DFT results

DFT (r2SCAN) predicts that tetragonal La4Bi2MgO4 (I4/mmm) has a formation energy of -2.67 eV/atom.
DFT (r2SCAN) predicts that trigonal Fe2Co3Ga (P-3m1) has a formation energy of -0.24 eV/atom.
DFT (r2SCAN) gives Li25Zr12CN23 (P1) a formation energy of -1.23 eV/atom.
r2SCAN+U predicts that Sr8MgV3O16 (C2/m) has a formation energy of -3.00 eV/atom.
DFT (r2SCAN) gives monoclinic Ba6Pt5Te16 (C2/m) a formation energy of -1.11 eV/atom.
r2SCAN+rVV10 predicts that AgTaO3 (R-3c) has a formation energy of -2.27 eV/atom.
r2SCAN+rVV10 gives hexagonal TaV3Se8 (P-6m2) a formation energy of -0.87 eV/atom.
DFT (r2SCAN) predicts that olivine-type Cd2GeO4 (Pnma) has a formation energy of -1.56 eV/atom.